First-principles data

crystal	space group	system	theory	remark	result
a Ge dangling bond (backed by two Ge and one O) near the interface of Al2O3 on Ge(001)	-	0.3 Å into the Ge from interface 2, the lower (001) face of Ge against Al2O3, total charge 0, reaction: Ge• + H2O → Ge-OH + H	r2SCAN + harmonic transition-state theory	one path at one site in one model; the bonds that change differ from those named; the released atom ends up bonded, not free; only H's modes are counted; no tunnelling; not checked against measurements	kinetic isotope effect on the forward rate, hydrogen over deuterium (at 125 °C) 3.7; kinetic isotope effect on the forward rate, hydrogen over deuterium (at 400 °C) 2.3; kinetic isotope effect on the reverse rate, hydrogen over deuterium (at 125 °C) 2.4; kinetic isotope effect on the reverse rate, hydrogen over deuterium (at 400 °C) 1.9
hexagonal Os	P63/mmc	freestanding nanowire (growth direction [10-10], diameter 0.55 nm), 8 atoms per repeat, 300 K, current along the wire	PBEsol on rescaled r2SCAN geometries	not checked against measurements; functionals differ widely on its moments; its moments gain little, and may vanish with more k-points	ballistic conductance 4.90 G₀; ballistic conductance per cross-sectional area 1.62 ×10¹⁵ S/m²; ratio to the bulk's ballistic conductance per area 1.42; ratio to the bulk's conductivity (at the same constant relaxation time) 0.865
(-201) slab in vacuum with 6 cation layers cleaved from bulk θ-Al2O3 (space group C2/m)	-	indexed on a 11.8 × 2.9 × 5.6 Å cell, bare	r2SCAN+rVV10	not checked against measurements	spacing between cation layers 1 and 2 (counted from the surface, mean of both faces) 1.591 Å; spacing between cation layers 2 and 3 (counted from the surface, mean of both faces) 2.798 Å; spacing between cation layers 3 and 4 (counted from the surface, mean of both faces) 1.711 Å
free-standing monolayer 1H-MoS2 with three empty S columns encircling one ring and one adsorbed Sb atom	-	-	r2SCAN+rVV10	this method missed its lab check	binding energy (at its deepest site, against the free atom, positive if bound) 4.36 eV; energy relative to the free atom (at the transition state for passing through) -2.83 eV; energy relative to bulk Sb (at its deepest site) -1.57 eV; energy relative to bulk Sb (at the transition state for passing through) -0.04 eV; energy relative to an adatom on the pristine sheet (at its deepest site) -4.08 eV; energy relative to an adatom on the pristine sheet (at the transition state for passing through) -2.56 eV
self-trapped-hole peroxide center with net charge +2 in amorphous Ga-Zn mixed oxide ([Ga]:[Zn] = 1:1)	-	on atoms within a few Å of an O site at the top of the valence band, originally bonded to Ga at 1.81 Å, Zn at 1.88 Å, Zn at 1.96 Å, Fermi level at the conduction band minimum, against the perfect film	HSE06	a learned potential made the glass; not checked against measurements, and a related check on crystals missed; one site in one model; includes a lasting rearrangement of the glass	formation energy (charge +2) 4.61 eV
tetragonal Al4 Ca1	I4/mmm	Ca self-interstitial (Ca_{i})	RPBE + transition-state theory with r2SCAN vibrations	the same calculation in r2SCAN missed its lab check on diffusion in compounds; a lower path may exist	log10 of the defect's own diffusion coefficient in cm²/s at 300 °C (along c) -9.9
Hf0.5Zr0.5O2 in the orthorhombic Pbcn structure with 6.25% Ce substitution on the cation sublattice	-	clamped to the polar phase's (001) plane at -2% biaxial strain, in its own lowest orientation, one quasi-random Hf15Zr15Ce2O64 cell	r2SCAN+rVV10	-	effective coordination number of O 2.9; mean bond length of O 2.089 Å
gas-phase dissociation GaF3(SMe2)⁺ (in loosely held pieces) → GaF2(SMe2)⁺ + F	-	-	ωB97M-V//ωB97X-D3(BJ)	not checked against measurements	dissociation energy at 0 K 2.79 eV
appearance of F⁺ from gaseous GeHF2 under electron impact (co-products: GeHF + 2 e⁻)	-	-	r2SCAN-D4//ωB97X-D3(BJ)	not checked against measurements	thermochemical threshold energy at 0 K 21.57 eV
GaN(0001), with three F for every four top Ga atoms	-	etch step *GaF2 + *N + HF(g) + H2O(g) → *GaF2-F + *N-H + H2O(g) (HF splitting its H-F bond over GaF2 and N, with H2O as the proton's relay), 1.05 nm² cell	r2SCAN+rVV10	other bonds change too; the polar slab has an unscreened field	zero-point correction to the reaction energy (from the separated reactants to the separated products) 0.13 eV
perovskite BaTiO3 supercell of 8 formula units with 2 Ti replaced by Ga and 1 O removed	-	lowest arrangement found, stress-free, space group P4mm, pseudocubic axes a ≤ b ≤ c	PBEsol	not checked against measurements; the cell is polar, so this may be a frozen ferroelectric's response; includes local shifts around the defects	ionic polarization from formal charges 16.2 μC/cm²
β-Ga2O3 (C2/m) with Sn on 4.17% of the Ga sites (1.6×10²¹ cm⁻³)	-	periodic array of neutral dopants, site beside 6 O, at the undoped r2SCAN lattice, site symmetry m, no spin-orbit coupling	TASK on r2SCAN geometries	not checked against measurements	shift of the valence band edge on doping (aligned at the host's cores) -0.065 eV; spectral weight kept by the valence band edge 96 %; share of the valence band edge on Sn 0.1 %; shift of the conduction band edge on doping (aligned at the host's cores) -0.208 eV; spectral weight kept by the conduction band edge 98 %; share of the conduction band edge on Sn 5.6 %
c-In2O3	-	Bi dopant on an In site (Bi_{In}), in its lowest form at each charge	HSE06	not checked against measurements	lowest principal value of the elastic dipole (positive if it expands the crystal) (charge 0) 8.3 eV; middle principal value of the elastic dipole (positive if it expands the crystal) (charge 0) 10.4 eV; highest principal value of the elastic dipole (positive if it expands the crystal) (charge 0) 11.7 eV
polar orthorhombic (Pca21) HfO2 with Gd on 12.5% of the cation sites, Ti on 6.25% of the cation sites and compensating vacancies on 3.12% of the O sites	-	stress-free, one quasi-random Hf26Gd4Ti2O62 cell	r²SCAN	the polar phase is strongly distorted	mean static permittivity (at fixed strain) 23.9; static permittivity along the long axis a (at fixed strain) 20.8; static permittivity along b (at fixed strain) 25.0; static permittivity along the polar axis c (at fixed strain) 26.0
cubic W	Im-3m	slip along [001] on the (100) plane	LDA on r2SCAN geometries	not checked against measurements	unstable stacking fault energy (relaxed only along the normal) 3816 mJ/m²
gaseous Si(nPr)Cl3	-	name: trichloro(propyl)silane	ωB97M-V//ωB97X-D3(BJ)	-	adiabatic electron affinity 0.26 eV